First-principles data

| Crystal | Symmetry | System | Theory | V/N [A^3/atom] |
|---|---|---|---|---|
| cubic Mn₃Ga | No. 225 | pressurized to 1.5 GPa | DFT (PBEsol) | 12 |
| Pd₄Mg₃Al | No. 229 | - | mBEEF | 15 |